Simulation summary

Formula, Space group, System, Theory, Remark, Result
monoclinic zirconium tungstate, "C2/m, monoclinic", at 300 K, r²SCAN+rVV10, -, grain-interior phonon thermal conductivity parallel to a at 100 nm grain size 3.1 W/(m·K); lattice thermal conductivity along the b axis within a single 100 nm grain 3.1 W/(m·K); κL along c in a single 100 nm grain 1.6 W/(m·K)
monoclinic Sr3ZrV2O9, "C2, monoclinic", -, r²SCAN+U and HSE06, signs depend on the cell's orientation, piezoelectric stress coefficient e14 -1.60 C m⁻²; piezoelectric stress coefficient e16 -0.98 C m⁻²; piezoelectric stress coefficient e21 -0.84 C m⁻²; piezoelectric stress coefficient e22 -1.61 C m⁻²; piezoelectric stress coefficient e23 -0.83 C m⁻²; piezoelectric stress coefficient e25 -0.82 C m⁻²